Simulation summary

Task: estimate the r²SCAN result for vacancy-mediated molybdenum diffusion in trigonal divanadium nitride (space group P3̄1m) (V-site substitutional–vacancy pair, vacancy also on the V site).
Answer: q_Bader(Mo) at the transition state 0.19 e, μ(Mo) at the transition state 0 Bohr magnetons, defect relaxation volume in the saddle-point configuration -1.0 Å³, minimum Mo-N distance at the transition state 2.08 Å and minimum Mo-V distance at the transition state 2.65 Å